DFT results

PBEsol on HSE06 geometries gives a defect pair of carbon incorporated on the boron sublattice and a boron vacancy in c-BN (charge -1, spin 1/2, about Cs symmetry, nucleus: B with 4 N at 1.48 to 1.60 Å, 3.05 Å from the atom with the most spin, mean of 2 alike) an isotropic ¹¹B hyperfine coupling constant of -3.60 MHz, an axial part b of the boron-11 hyperfine tensor (where A∥ = a + 2b) of 0.70 MHz, a ¹¹B quadrupolar coupling constant C$_{Q}$ of -1.09 MHz and a Voronoi atomic spin population ρ of 0.000 electrons.